First-principles data

| crystal | case | method | remark | result |
|---|---|---|---|---|
| NH2 adsorbed on O-precovered Rh(111) with 9.9 O atoms per nm² | 1.01 nm² surface supercell | rev-vdW-DF2 | the layer rearranges into a higher form than its reference, and a lower one may exist; the search may have missed a lower arrangement of the layer | smallest bond length between N of the adsorbate and Rh of the surface 2.04 angstrom; N-H bond length of the adsorbed species 1.03 angstrom |
| gas-phase reaction Co(acac)(C2H4)2 + H2 → CoH(C2H4)2 + Hacac | acac: acetylacetonato | PBE0-D3(BJ) | not checked against measurements; the saddle lies below the separated products; a ground state's spin is unsure; oxidative addition wasn't searched | single-step enthalpy of the transition state relative to separated reactants at 298 K 103.4 kJ/mol; activation entropy ΔS‡ at 298 K and 1 bar, elementary step, referenced to the isolated reactants -103 J/(mol K) |
| porous OSG low-k dielectric (SiCOH) with Si:CH3 = 3:2 (represented by Si27C18O45H54) | reaction Si-O + H2O → Si-OH + H-O of one molecule with one Si-O bond, for one 1.61 Å Si–O bond chosen for its low-energy transition state, attacked Si coordinated by 4 O, leaving O by 2 Si, Si–O–Si angle 133° | r2SCAN on r2SCAN+rVV10 geometries | not checked against measurements; the glass is a bond-switching model | encounter complex energy relative to the infinitely separated molecule and glass -0.30 eV |
| β-Si3N4(0001) termination carrying 6.0 NH2 + 6.0 NH per nm² | C atom (bonded to 3 H and C; one of 3 alike) of intact adsorbed GaEt3, adsorbate coverage of 0.67 per nm² | r2SCAN ΔSCF on r2SCAN+rVV10 geometries | not checked against measurements | BE(C 1s) − BE(C 1s of C bonded to 3 H and C in gaseous GaEt3) -1.88 eV; initial-state part of the C 1s shift (relative to C bonded to 3 H and C in gaseous GaEt3) -0.94 eV; final-state (screening) part of the C 1s shift (relative to C bonded to 3 H and C in gaseous GaEt3) -0.94 eV |